First-principles data

## wurtzite GaN [P6$_3$mc], lithium–boron complex (LiGa–BGa), charge -1, spin 1/2, about C1 symmetry, nucleus: N with 1 B at 1.65 Å and 3 Ga at 2.00 to 2.01 Å, 2.51 Å from the atom with the most spin
hybrid DFT (HSE06) results
p-orbital spin population in the atom's PAW sphere: 0.054 electrons

## one Al adatom at the A step of Rh(111), the step with a square microfacet
r2SCAN+rVV10 results
remark: this method missed its lab check on metal adatoms; the slab's magnetism may be an artefact
adsorption energy at the step foot, relative to the free atom (negative = bound): -5.962 eV

## SiH$_2$Cl$_2$ on alpha-Al$_2$O$_3$(0001) bearing 5.1 singly coordinated OH and 5.1 bridging OH per nm², coverage 0.73 per nm², reacted: split into SiOH3Cl (with OH from the surface, unbound) and Cl (on Al), 1 Si-Cl bond opened
ωB97M-V//r2SCAN+rVV10 results
remark: not checked against measurements; other products may be lower
energy change on reactive adsorption of the gas-phase molecule (negative if exothermic): -1.23 eV

## crystalline germanium (Fd-3m) with 6.8×10²⁰ cm⁻³ of beryllium impurities occupying 1.56% of the lattice sites, periodic neutral impurities, r2SCAN lattice of the undoped host
DFT (r2SCAN) results
remark: not checked against measurements
calculated bandgap shift caused solely by the dopants' lattice strain: 0.026 eV

## monoclinic HfO$_2$, niobium–nitrogen complex (NbHf–NO), charge -1, spin 1/2, on the O site with 4 Hf at a mean 2.20 Å, about C1 symmetry, nucleus: N with 1 Nb at 2.12 Å and 3 Hf at 2.12 to 2.17 Å, part of the defect, 2.12 Å from the atom with the most spin
hybrid DFT (HSE06) results
smallest-magnitude principal value of the ¹⁴N hyperfine tensor: 0.69 MHz
¹⁴N HFC principal value A$_{ii}$ (second largest in magnitude): -3.18 MHz
A(¹⁴N) principal value (largest in magnitude): -3.51 MHz
core spin-polarisation contribution to the ¹⁴N Fermi contact term: -0.13 MHz

## low-density a-InGaZnO$_4$ model with ρ = 5.24 g·cm⁻³, O atom (neighbours Ga at 1.84 Å (which has 4 O), Ga at 1.97 Å (5 O), Zn at 2.03 Å (5 O), In at 2.64 Å (5 O); 2.25 Å from the defect) at an O vacancy (charge +2; the missing O was bonded to 1 In and 2 Ga; nearest metals Ga at 2.0 Å, In at 2.6 Å, Zn at 2.8 Å, Ga at 2.8 Å and Ga at 3.2 Å), 1 eV line broadening, absolute energy scale set by the measured peak of ZnO
r2SCAN with a full core hole results
remark: such values missed their lab check; a learned potential made the glass; includes a lasting rearrangement of the glass
onset energy of the oxygen K-edge NEXAFS spectrum at the 0.25 Mb level: 532.25 eV
centroid energy of the O K-edge absorption spectrum between 528 and 548 eV: 538.74 eV
oxygen K-edge absorption peak energy (1st of 2 peaks): 534.1 eV
E$_{peak}$ (O K-edge XAS, 2nd of 2 peaks): 539.9 eV

## vacancy on the Si sublattice at the Mo/Si-terminated (110) facet of MoSi$_2$ (C11b), non-reconstructed surface
DFT (PBEsol) results
remark: the same calculation in r2SCAN missed its lab check on pure metals' adatoms; this ideal face wouldn't be stable in equilibrium; may not be converged with the cell's size
activation energy for diffusion along [$\bar{1}$10] (formation + migration), stoichiometric crystal at 300 °C: 1.95 eV
activation energy Q for diffusion transverse to [$\bar{1}$10], formation plus migration, at exact stoichiometry and 300 °C: 1.98 eV

## anatase TiO$_2$, yttrium–nitrogen complex (YTi–NO), charge +1, spin 1/2, about Cs symmetry, nucleus: Ti with 5 O at 1.84 to 2.12 Å and 1 N at 1.98 Å, 1.98 Å from the atom with the most spin
hybrid DFT (HSE06) results
p-orbital spin population in the atom's PAW sphere: -0.002 electrons
atomic d spin population ρ$_d$ (PAW sphere): -0.025 electrons